| formula | space group | case | theory | B0 [GPa] |
|---|---|---|---|---|
| Cu2AgNi | P2/m, No. 10 | - | EAM (force field) | 114 |
| Sn6AgCu | R-3, No. 148 | - | SevenNet-l3i5 (machine-learned potential) | 50 |
| FeCoPd4 | P21/m | - | PET-OMat-S (machine-learned potential) | 106 |
| Zn2Cd3SSe4 | R3m, No. 160 | - | Stillinger-Weber (force field) | 60 |
| Ru7Zr | Fm-3m, No. 225 | - | PBEsol | 294 |
| In2CuPSe2 | I-4m2, No. 119 | - | SevenNet-0 (machine-learned potential) | 53 |
| Mg2AgAlSe4 | I-42m | - | MACE-MPA-0+D3(BJ) (machine-learned potential) | 54 |
| Cu3BrI2 | Imm2, No. 44 | - | PBEsol | 50 |
| InOsHf2 | P4/mmm, No. 123 | in the unit cell of Hf2FeIn | PET-OMat-S (machine-learned potential) | 155 |
| pyrite-type PtP2 | Pa-3 | - | r2SCAN | 192 |
| Cu4AuLa | F-43m, No. 216 | - | r2SCAN | 115 |
| La5Ge4 | C2/m, No. 12 | - | PET-OMAD-S (machine-learned potential) | 53 |